Simulation summary

With r2SCAN+rVV10, we obtain for tricarbonyl(trimethylenemethane)ruthenium adsorbed on a full inhibitor layer of acetone (bound by acetone → C3H5O* + ½ H2; 3.4 per nm²), less one molecule per cell, on clean TiN (100) facet (surface cell area 1.78 nm²) (remark: not checked against measurements) an E<sub>ads</sub> of the molecule (negative = bound) of -0.90 eV.

With rev-vdW-DF2//r2SCAN+rVV10, we obtain for HfCl4 adsorbed on a full inhibitor layer of butyltrihydroxysilane (bound by Si(nBu)(OH)3 + OH* → SiC4H11O3* + H2O; 4.2 per nm²), less one molecule per cell, on OH-terminated amorphous HfO<sub>2</sub> (6.7 OH nm⁻²) (surface cell area 1.19 nm²) (remark: not checked against measurements; one patch of a glass that a learned potential made; the reference layer relaxed to a lower form) an E<sub>ads</sub> of the molecule (negative = bound) of -1.36 eV.